Computed values

ωB97M-V/C-PCM//B3LYP-D4 predicts that the aqueous cleavage of the Zn-O bond of Zn(OH)(H2O)2-OZn(OH)(H2O)2 (a cluster model of an oxide of In, Ga, Zn or Sn, such as IGZO or ITO) by HF with H3O⁺ (with 3 extra waters treated explicitly, 1 mol L⁻¹ preassembled etchant, metal first coordinates the incoming group) (remark: this method missed its lab check; includes the metal's uptake of water; the metal may hold too few waters; forms with a further bridge, which can be much lower, were left out) has a Gibbs free energy of association of the separated reactants into the reactant complex at 25 °C of -111.1 kJ mol⁻¹, an activation free energy from the separated reactants to the first transition state (Zn–F bond formation) at 25 °C of -106.1 kJ mol⁻¹, a Gibbs energy with respect to the infinitely separated reactants of the intermediate with the bond intact and a new group other than water coordinated to the metal at 25 °C of -107.9 kJ mol⁻¹, a free energy of the second transition state (Zn–O bond breaking) relative to the isolated reactants at 25 °C of -91.7 kJ mol⁻¹ and a ΔGPC relative to isolated reactants (T = 25 °C) of -96.0 kJ mol⁻¹.
ωB97M-V/SMD//B3LYP-D4 predicts that the breaking of the Ta-O bond in a cluster model of Ta2O5, TaO(OH)2-OTaO(OH)2, on reaction with HF2⁻ in the aqueous phase (3 additional explicit H₂O, etchant at 1 mol L⁻¹, path starting with binding of the new group at the metal center) (remark: this method missed its lab check; includes the metal's uptake of water; the metal may hold too few waters; forms with a further bridge, which can be much lower, were left out) has a Gibbs free energy of association of the separated reactants into the reactant complex at 25 °C of -49.2 kJ mol⁻¹, a relative Gibbs energy of TS1 (Ta-F bond forming and H transfer, 25 °C, separated reactants taken as zero) of -27.1 kJ mol⁻¹, a free-energy difference at 25 °C (first intermediate, with the bond intact and a non-water entering group attached to the metal, minus separated reactants) of -100.2 kJ mol⁻¹, a Gibbs free energy ΔG at 25 °C of the second transition state, in which the Ta–F bond forms and hydrogen is transferred, referenced to infinitely separated reactants of -84.1 kJ mol⁻¹, a Gibbs energy of the 2nd intermediate with respect to the infinitely separated reactants at 25 °C (bond retained, new group other than water coordinated to the metal) of -162.6 kJ mol⁻¹ and a Gibbs free energy of TS3 (2 H transfers) relative to the separated reactants at 25 °C of -101.6 kJ mol⁻¹.
ωB97M-V/C-PCM//B3LYP-D4 predicts that the aqueous cleavage of the V-O bond of VO(OH)2-OVO(OH)2 (a cluster model of V2O5) by water (3 further explicit waters, in pure water, hydrolysis) (remark: this method missed its lab check; includes the metal's uptake of water; the metal may hold too few waters; forms with a further bridge, which can be much lower, were left out) has a Gibbs free energy of association of the separated reactants into the reactant complex at 25 °C of 38.4 kJ mol⁻¹, a Gibbs free energy of activation for V–O bond cleavage at 25 °C relative to the separated reactants of 89.2 kJ mol⁻¹ and a ΔGPC relative to isolated reactants (T = 25 °C) of 47.4 kJ mol⁻¹.
PBE0-D3(BJ)/SMD//B3LYP-D4 predicts that the cleavage of the Si–Si bond in the Si cluster model SiH2(SiH3)-SiH3 by aqueous F⁻ (plus 3 explicit H2O, etchant conc. 1 M, proceeding associatively) (remark: this method missed its lab check) has a Gibbs free energy of association of the separated reactants into the reactant complex at 25 °C of 35.3 kJ mol⁻¹, an activation free energy from the separated reactants to the first transition state (Si–F bond formation) at 25 °C of 71.8 kJ mol⁻¹, a free-energy difference at 25 °C (first intermediate, an adduct, minus separated reactants) of 64.0 kJ mol⁻¹, a Gibbs free energy of the second intermediate (bond cleaved, new group on the central atom) relative to the separated reactants at 25 °C of 103.8 kJ mol⁻¹, a relative Gibbs energy of TS3 at 25 °C (Si-O bond formation and H transfer, separated reactants = 0) of 105.5 kJ mol⁻¹ and a ΔGPC relative to isolated reactants (T = 25 °C) of -5.2 kJ mol⁻¹.
r²SCAN-D4/SMD//B3LYP-D4 predicts that the aqueous cleavage of the Si-Si bond of SiF-Si under the dimer of a nine-atom cage cut from Si(100) and capped with H (a cluster model of silicon) by HF (3 further explicit waters, etchant at 1 mol/L, associative path) (remark: this method missed its lab check) has a Gibbs free energy of association of the separated reactants into the reactant complex at 25 °C of 30.7 kJ mol⁻¹, a relative Gibbs energy of TS1 (Si-F bond forming and H transfer, 25 °C, separated reactants taken as zero) of 51.1 kJ mol⁻¹, a ΔGIM relative to the sum of the isolated reactants (adduct intermediate, T = 25 °C) of 44.9 kJ mol⁻¹, a Gibbs energy ΔG of the second TS (silicon–silicon bond cleavage and hydrogen transfer) relative to the separate reactants at 25 °C of 82.2 kJ mol⁻¹ and a ΔGPC relative to isolated reactants (T = 25 °C) of -61.7 kJ mol⁻¹.
r²SCAN-D4/SMD//B3LYP-D4 predicts that Si-H bond oxidation by aqueous peracetic acid (Si cluster model Si(SiH3)(OH)2-H) (stepwise oxidative pathway, 1 M etchant, 3 added explicit waters) (remark: this method missed its lab check) has a Gibbs free energy of association of the separated reactants into the reactant complex at 25 °C of 7.4 kJ mol⁻¹, a free energy of TS1 with respect to the isolated reactants at 25 °C (Si–O formation with 3 H transfers) of 53.3 kJ mol⁻¹, a free-energy difference at 25 °C (first intermediate, an adduct, minus separated reactants) of 40.6 kJ mol⁻¹, a G(INT2, adduct) − G(separated reactants) at 25 °C of 30.2 kJ mol⁻¹, a Gibbs energy of the third transition state relative to the separated reactants (H-O forms, Si-H breaks, O-O breaks and 3 H transfers, 25 °C) of 48.5 kJ/mol and a ΔGPC relative to isolated reactants (T = 25 °C) of -436.2 kJ mol⁻¹.
PBE0-D3(BJ)/SMD//B3LYP-D4 predicts that H3PO4-induced splitting of Si(OSiH3)3-OH (SiO2 model cluster) at its Si–O bond with H3O⁺ as co-reactant under aqueous conditions (3 additional explicit water molecules, 1 M preassociated etchant, associative pathway) (remark: this method missed its lab check) has a Gibbs free energy of association of the separated reactants into the reactant complex at 25 °C of 17.3 kJ mol⁻¹, a relative Gibbs energy of TS1 (Si-O bond forming and H transfer, 25 °C, separated reactants taken as zero) of 59.6 kJ mol⁻¹, a ΔGIM relative to the sum of the isolated reactants (adduct intermediate, T = 25 °C) of 58.1 kJ mol⁻¹ and a ΔGPC relative to isolated reactants (T = 25 °C) of 2.9 kJ mol⁻¹.
ωB97M-V/SMD//B3LYP-D4 gives the aqueous cleavage of the Si-Ge bond of Si(OSiH3)(GeH3)2-GeH3 (a cluster model of SiGe under its native oxide) by water (+3 explicit H2O, pure H2O, direct, no adduct) (remark: this method missed its lab check) a Gibbs free energy of association of the separated reactants into the reactant complex at 25 °C of 25.3 kJ mol⁻¹, a Gibbs free energy ΔG of transition state 1 (where Si–O forms, Si–Ge breaks and H is transferred) relative to the reactants at infinite separation at 25 °C of 86.2 kJ mol⁻¹, a ΔG(INT) relative to isolated reactants (bond cleaved, new group on central atom, T = 25 °C) of 68.5 kJ mol⁻¹, a relative Gibbs energy of TS2 (2 H transfers, 25 °C, separated reactants = 0) of 75.4 kJ mol⁻¹ and a ΔGPC relative to isolated reactants (T = 25 °C) of -61.0 kJ mol⁻¹.
ωB97M-V/SMD//B3LYP-D4 predicts that the breaking of the Si–C bond in SiF3-CH(SiH3)2 (model cluster for SiC or SiCO) by aqueous HF (plus 3 explicit H2O, etchant conc. 1 M, proceeding associatively) (remark: this method missed its lab check) has a Gibbs free energy of association of the separated reactants into the reactant complex at 25 °C of 28.2 kJ mol⁻¹, a relative Gibbs energy of TS1 (Si-F bond forming and H transfer, 25 °C, separated reactants taken as zero) of 29.6 kJ mol⁻¹, a ΔGIM relative to the sum of the isolated reactants (adduct intermediate, T = 25 °C) of 7.1 kJ mol⁻¹, a Gibbs energy of the second transition state relative to the separated reactants (Si-O forms, Si-C breaks and 2 H transfers, 25 °C) of 148.4 kJ/mol and a ΔGPC relative to isolated reactants (T = 25 °C) of -63.8 kJ mol⁻¹.
PBE0-D3(BJ)/SMD//B3LYP-D4 predicts that the H3O⁺-assisted cleavage of the Si-O bond in the HSQ model cluster SiH2(OH)-OSiH3 by aqueous HF (3 additional explicit water molecules, 1 M preassociated etchant, associative pathway) (remark: this method missed its lab check) has a Gibbs free energy of association of the separated reactants into the reactant complex at 25 °C of 27.4 kJ mol⁻¹, a free energy of TS1 with respect to the isolated reactants at 25 °C (Si–F formation with 3 H transfers) of 60.2 kJ mol⁻¹, a free-energy difference at 25 °C (first intermediate, an adduct, minus separated reactants) of 23.0 kJ mol⁻¹, a G(INT2, adduct) − G(separated reactants) at 25 °C of 47.6 kJ mol⁻¹, a G_rel of the 3rd intermediate (adduct, T = 25 °C, zero at isolated reactants) of 30.5 kJ mol⁻¹ and a ΔGPC relative to isolated reactants (T = 25 °C) of 16.2 kJ mol⁻¹.
PBE0-D3(BJ)/SMD//B3LYP-D4 gives the breaking of the Ga-As bond in a cluster model of GaAs, Ga(OH)2(H2O)-AsH2, on reaction with OH⁻ in the aqueous phase (no further explicit waters, etchant at 1 mol/L, hydrolysis) (remark: this method missed its lab check; includes the metal's uptake of water; the metal may hold too few waters; with so few waters the separated reactants lie too high, so the etchant seems too reactive) a Gibbs free energy of association of the separated reactants into the reactant complex at 25 °C of -92.0 kJ mol⁻¹, a free energy of activation for step 1 (Ga-As bond rupture with Ga-O bond formation) relative to the separate reactants at 25 °C of -0.8 kJ mol⁻¹, a Gibbs energy of the intermediate relative to the separated reactants (with the bond broken and no new group other than water on the metal, 25 °C) of -21.9 kJ/mol and a ΔGPC relative to isolated reactants (T = 25 °C) of -83.6 kJ mol⁻¹.
ωB97M-V/C-PCM//B3LYP-D4 predicts that the aqueous oxidation of the Si-H bond of SiH2(SiH3)-H (a cluster model of silicon) by H2O2 (3 further explicit waters, etchant at 1 mol/L, one-step oxidation) (remark: this method missed its lab check) has a Gibbs free energy of association of the separated reactants into the reactant complex at 25 °C of 35.5 kJ mol⁻¹, a Gibbs energy of activation Δ‡G at 25 °C referenced to the separated reactants (Si–O and H–O bond making, Si–H and O–O bond breaking) of 148.0 kJ mol⁻¹ and a ΔGPC relative to isolated reactants (T = 25 °C) of -389.3 kJ mol⁻¹.